DFT results

Within r²SCAN+rVV10, Sr$_{2}$Pt$_{4}$InBi$_{3}$ (space group P$\bar{4}$m2, tetragonal) is found to have a plasma frequency of 4.04 eV, a r.m.s. Fermi speed of 5.42 ×10⁵ m/s, a ρλ of 17.4 ×10⁻¹⁶ Ω m², a minimum plasma frequency of 2.33 eV, a largest principal value of ω$_{p}$ of 4.67 eV and an electrical resistivity times electron mean free path (ρ·λ) for transport along the best axis of 13.3 ×10⁻¹⁶ Ω m².